Simulation summary

1. MgAl2O4 spinel (No. 227), Au_Mg center: r2SCAN (remark: this charge state isn't settled) Bader charge of the Au atom (defect charge +1) 1.11 e